- GaBAsSb (space group No. 160): PET-OMAD-S (machine-learned potential) (remark: without LO-TO splitting) highest optical phonon frequency at Γ 598 cm⁻¹